When Zn3S2Te in I-4m2 (+3.6% biaxial strain in the (001) plane, other dimensions held) is calculated with PET-OMat-S (machine-learned potential), the energy relative to the unstrained cell is 22.14 meV/atom and the mean in-plane stress, positive in tension is 3.958 GPa. We ran SG4 on BaSi2 in P4332 (+2% biaxial strain in the (111) plane) and found that its energy relative to the unstrained cell is 7.867 meV/atom and its mean in-plane stress, positive in tension is 2.535 GPa. When rhombohedral CsBrF2 in R-3m, #166 (-1.5% biaxial strain in the (0001) plane) is calculated with AM05, the energy relative to the unstrained cell is 1.137 meV/atom and the mean in-plane stress, positive in tension is -0.259 GPa. When wurtzite AlP in P6_3mc, #186 (+2% biaxial strain in the (0001) plane) is calculated with GFN1-xTB (tight binding), the energy relative to the unstrained cell is 7.760 meV/atom and the mean in-plane stress, positive in tension is 2.773 GPa. When orthorhombic Ca3SiO in Imma, #74 (-3.6% uniaxial strain along [010], other dimensions held) is calculated with PET-MAD-S 1.6 (machine-learned potential), the energy relative to the unstrained cell is 12.65 meV/atom and the uniaxial stress, positive in tension is -5.652 GPa. When orthorhombic InTaO4 in Cmmm, #65 (+3% biaxial strain in the (001) plane) is calculated with SCAN+rVV10, the energy relative to the unstrained cell is 21.30 meV/atom and the mean in-plane stress, positive in tension is 9.733 GPa. When tetragonal In2BP3 in I-4m2, #119 (+3% uniaxial strain along [001]) is calculated with TPSS, the energy relative to the unstrained cell is 6.146 meV/atom and the uniaxial stress, positive in tension is 3.367 GPa. We ran CHGNet 0.3.0 (machine-learned potential) on CrB-type YSi (-4.5% uniaxial strain along [010]) and found that its energy relative to the unstrained cell is 9.615 meV/atom and its uniaxial stress, positive in tension is -3.563 GPa. When trigonal GaAl3As2Sb2 in P3m1, #156 (+1.12% shear strain between [0001] and [11-20]) is calculated with MS1, the energy relative to the unstrained cell is 1.110 meV/atom and the shear stress is 0.420 GPa. We ran DFT-PBEsol on orthorhombic InS in Pnnm, #58 (+1% biaxial strain in the (001) plane, other dimensions held) and found that its energy relative to the unstrained cell is 1.450 meV/atom and its mean in-plane stress, positive in tension is 0.974 GPa. We ran GFN1-xTB (tight binding) on orthorhombic B3N2P in Imm2, #44 (+3.6% biaxial strain in the (100) plane) and found that its energy relative to the unstrained cell is 41.46 meV/atom and its mean in-plane stress, positive in tension is 22.22 GPa. We ran DFT (LDA) on trigonal Mo4STe7 in P3m1, #156 (-3% uniaxial strain along [0001]) and found that its energy relative to the unstrained cell is 4.655 meV/atom and its uniaxial stress, positive in tension is -2.155 GPa.